DFT results

r2SCAN meta-GGA gives VMn2Si [P4/mmm] (biaxially strained by +3% in the (001) plane) (remark: doubtful) a density of states within about 0.2 eV of the Fermi level of 0.584 states/eV per atom, a mean Fermi velocity of 3.435 10⁵ m/s, a spin polarisation near the Fermi level of -36.63 % and a largest spin moment on one atom of 2.659 μB.
HSE06 hybrid DFT gives Mn2PtPdNi2 [P4/mmm] (under 4 GPa pressure) a density of states within about 0.2 eV of the Fermi level of 0.331 states/eV per atom, a spin polarisation near the Fermi level of -34.96 % and a largest spin moment on one atom of 4.070 μB.
HSE06 hybrid DFT gives LaTiO3 [Imma] a density of states within about 0.2 eV of the Fermi level of 0.358 states/eV per atom.
BEEF-vdW predicts that Mo3Rh [Pm-3n] (-0.75% biaxial strain in the (110) plane) has a density of states within about 0.2 eV of the Fermi level of 1.339 states/eV per atom, an energy relative to the unstrained cell of 2.256 meV/atom and a mean in-plane stress, positive in tension of -2.863 GPa.
optB86b-vdW gives Mn2ZnC [R-3m] a density of states within about 0.2 eV of the Fermi level of 0.613 states/eV per atom, a mean Fermi velocity of 2.457 10⁵ m/s, a spin polarisation near the Fermi level of -26.80 % and a largest spin moment on one atom of 2.198 μB.
r²SCAN+D3(BJ) predicts that In2Sb2S3Te3 [P2/m] ([100], [010] shear strain component = +1.2%) has a density of states within about 0.2 eV of the Fermi level of 0.217 states/eV per atom, an energy relative to the unstrained cell of 0.342 meV/atom and a shear stress of 0.336 GPa.
MVS gives ScPt7 [Fm-3m] (remark: doubtful) a density of states within about 0.2 eV of the Fermi level of 0.911 states/eV per atom.
DFT (PBEsol) predicts that Hf3Zr3PtSb2 [P-62m] has a density of states within about 0.2 eV of the Fermi level of 0.603 states/eV per atom.
r2SCAN meta-GGA gives Hf2Zr2CN3 [P3m1] (under 1.5 GPa pressure) a density of states within about 0.2 eV of the Fermi level of 0.245 states/eV per atom.
HSEsol+SOC predicts that TaSe2 [Fmm2] (under biaxial strain of +2% in the (010) plane, other dimensions fixed) has a density of states within about 0.2 eV of the Fermi level of 0.502 states/eV per atom and a mean Fermi velocity of 3.710 10⁵ m/s.
optPBE-vdW gives AuInO2 [P63/mmc] a density of states within about 0.2 eV of the Fermi level of 0.207 states/eV per atom.
rMS-RPBEl gives Pt2PdFe3 [P3m1] a density of states within about 0.2 eV of the Fermi level of 0.799 states/eV per atom, a spin polarisation near the Fermi level of -54.75 % and a largest spin moment on one atom of 3.123 μB.
DFT (PBEsol) gives Mn4HgGaC2 [P-6m2] (spins ferromagnetic) a density of states within about 0.2 eV of the Fermi level of 0.519 states/eV per atom, a spin polarisation near the Fermi level of -20.22 % and a largest spin moment on one atom of 2.122 μB.
OFR2 gives Sc3Ni [Cmcm] a density of states within about 0.2 eV of the Fermi level of 1.365 states/eV per atom.
DFT (PBEsol) predicts that MoPt5Cu4 [P4/mmm] has a density of states within about 0.2 eV of the Fermi level of 0.778 states/eV per atom.
r2SCAN meta-GGA gives CsCl-type LuZn (biaxially strained by -2.4% in the (001) plane) a density of states within about 0.2 eV of the Fermi level of 0.652 states/eV per atom, a mean Fermi velocity of 4.938 10⁵ m/s, an energy relative to the unstrained cell of 7.980 meV/atom and a mean in-plane stress, positive in tension of -2.805 GPa.
r²SCAN+rVV10 gives V4WC4N [R-3m] a density of states within about 0.2 eV of the Fermi level of 0.496 states/eV per atom.
r2SCAN meta-GGA gives BiSbSTe2 [Imm2] a density of states within about 0.2 eV of the Fermi level of 0.543 states/eV per atom.
WC predicts that V2CrSi6 [C222] has a density of states within about 0.2 eV of the Fermi level of 0.575 states/eV per atom.
DFT (PBEsol) gives Nb2Co3Cu [R-3m] (+2% biaxial strain in the (10-10) plane, other dimensions held) a density of states within about 0.2 eV of the Fermi level of 1.452 states/eV per atom, an energy relative to the unstrained cell of 16.85 meV/atom and a mean in-plane stress, positive in tension of 10.22 GPa.
MVS predicts that Pb2VO4 [I4/mmm] has a density of states within about 0.2 eV of the Fermi level of 0.245 states/eV per atom, a spin polarisation near the Fermi level of 99.30 % and a largest spin moment on one atom of 1.061 μB.
r2SCAN meta-GGA gives CaPt2GaPb [P4/nmm] a density of states within about 0.2 eV of the Fermi level of 0.480 states/eV per atom.
r2SCAN meta-GGA gives Ca2MgCo2 [Immm] (constrained to the Ca2MgRh2 lattice) a density of states within about 0.2 eV of the Fermi level of 0.623 states/eV per atom, a spin polarisation near the Fermi level of -29.57 % and a largest spin moment on one atom of 1.665 μB.
r2SCAN meta-GGA gives PbCdSe2 [P4/mmm] a density of states within about 0.2 eV of the Fermi level of 0.450 states/eV per atom.